Simulation summary

* Mg diffusion in fcc Al (bulk): PBEsol (remark: the same calculation in r2SCAN missed its lab check) energy of the substitutional Mg above the most stable state of Mg there 0.00 eV, energy of the pair of substitutional Mg and a vacancy on Al sites above the most stable state of Mg there 0.75 eV
* Mg diffusion along the coincidence interface of Mo(110) with Ti-terminated TiN(111), matched at 14:13 surface cells, rotated by 0.8°, TiN strained by 0.2% and -2.7%: PBEsol (remark: the same calculation in r2SCAN missed its lab check; an idealized interface) energy of the substitutional Mg above the most stable state of Mg there 0.00 eV, energy of the pair of substitutional Mg and a vacancy on Mo sites above the most stable state of Mg there 2.46 eV, energy of the Mg interstitial or interstitialcy above the most stable state of Mg there 4.78 eV
* diffusive transport of magnesium in the bulk of rhodium: PBEsol (remark: the same calculation in r2SCAN missed its lab check) energy of the substitutional Mg above the most stable state of Mg there 0.00 eV, energy of the pair of substitutional Mg and a vacancy on Rh sites above the most stable state of Mg there 1.97 eV